At the DFT (PBEsol) level, Sr2ScNbO6 (space group P4/mmm) shows an energy relative to the Amm2 order of 3.456 meV/atom.
According to DFT (PBEsol), pyrochlore In2Mn2O7 (no spin) has an energy relative to the ferromagnetic start of 1203 meV per Mn atom.
According to PBE0, trigonal InGaAl2P4 (space group P3m1) (+1.5% biaxial strain in the (0001) plane) has a calculated smallest direct gap of 2.441 eV.
According to DFT (PBEsol), hexagonal Zr3Ge3N8 (space group P-6) has a hole mass (harmonic mean over directions) of 1.266 m_e.
At the DFT (PBEsol) level, GeSi2O6 (space group C222) (+1% biaxial strain in the (100) plane) (remark: doubtful) shows a shortest distance from Ge to its first shell of neighbours of 1.752 Å and a longest distance from Ge to its first shell of neighbours of 1.752 Å.
According to LAK, cubic RuO2 (space group Fm-3m) (remark: doubtful: it includes the strain energy of another functional's geometry) has an energy relative to the rutile structure of 140.8 meV/atom.
According to DFT (PBE), cubic NiWMoAl (space group F-43m) has a lowest optical phonon at the zone centre (negative if imaginary) of 170.3 cm⁻¹.
According to GFN1-xTB (tight binding), orthorhombic GaB7N8 (space group Imm2) (at 1 GPa) has a volume of 9.8 Å³/atom.
At the SevenNet-l3i5 (machine-learned potential) level, CaMgGe (space group F-43m) shows a longitudinal speed of sound in a polycrystal of 5.382 km/s, a transverse speed of sound in a polycrystal of 3.050 km/s and an elastic Debye temperature of 340.0 K.
According to DFT (PBEsol), rhombohedral Ga2TeS (space group R-3m) has a density of states within about 0.2 eV of the Fermi level of 0.405 states/eV per atom and a mean Fermi velocity of 8.895 10⁵ m/s.
According to EAM (force field), Co3Fe (space group C2/m) has a volume of 11.2 Å³/atom.
At the PW91 level, monoclinic Mg2CdCaS4 (space group Cm) (remark: doubtful: it includes the strain energy of another functional's geometry) shows an energy of formation of -1.37 eV/atom.
According to DFT (PBEsol), monoclinic ZrGeSi2O8 (space group C2/m) (at 8 GPa) has a volume of 9.2 Å³/atom.
At the PET-MAD-S 1.6 (machine-learned potential) level, tetragonal W5Mo2 (space group I4/mmm) (-1.2% biaxial strain in the (001) plane) shows an energy relative to the unstrained cell of 5.830 meV/atom and a mean in-plane stress, positive in tension of -4.991 GPa.
According to DFT (PBE), trigonal NbVN2 (space group P3m1) (+1% biaxial strain in the (0001) plane, other dimensions held) has a mean distance to the nearest neighbour of 2.150 Å, a shortest distance from Nb to its first shell of neighbours of 2.202 Å and a longest distance from Nb to its first shell of neighbours of 2.250 Å.
At the DFT (PBEsol) level, InAlO3 (space group R3c) (+2% uniaxial strain along [1-100], other dimensions held) shows a mean distance to the nearest neighbour of 1.948 Å, a shortest distance from Al to its first shell of neighbours of 1.899 Å and a longest distance from Al to its first shell of neighbours of 2.022 Å.
At the DFT-LDA level, trigonal Mg4SeTe3 (space group P3m1) shows a lattice constant a of 4.433 Å, a lattice constant c of 14.39 Å, a density of 3.791 g/cm³, a mean distance to the nearest neighbour of 2.676 Å, a shortest distance from Se to its first shell of neighbours of 2.543 Å and a longest distance from Se to its first shell of neighbours of 2.634 Å.
At the SevenNet-0 (machine-learned potential) level, tetragonal HfW2VN2 (space group P4mm) shows a volume of 12.2 Å³/atom.
According to PBE0@PBE, hexagonal BaBe3O4 (space group P-62c) has a calculated smallest direct gap of 6.699 eV.
At the PET-MAD-S 1.6 (machine-learned potential) level, a nanosheet of PbS (on the lattice of PbSe) (remark: without LO-TO splitting) shows a top optical phonon of 292 cm-1.
At the DFT (PBEsol) level, monoclinic Mg2SiGeO6 (space group Cm) (+3.38% shear strain between [010] and [100]) shows a mean distance to the nearest neighbour of 1.814 Å, a shortest distance from Si to its first shell of neighbours of 1.634 Å and a longest distance from Si to its first shell of neighbours of 1.634 Å.
At the r²SCAN+rVV10 level, LiAgCl2 (space group R-3m) (-3% uniaxial strain along [0001]) shows a hole mass (harmonic mean over directions) of 1.046 m_e, an energy relative to the unstrained cell of 2.115 meV/atom and a uniaxial stress, positive in tension of -1.115 GPa.
At the MACE-MPA-0 (machine-learned potential) level, triclinic HfSiGe2O8 (space group P-1) shows a bulk modulus of 217 GPa.
According to vdW-DF-cx, tetragonal ZnGeO2 (space group P4/nmm) has a calculated band gap of 1.29 eV.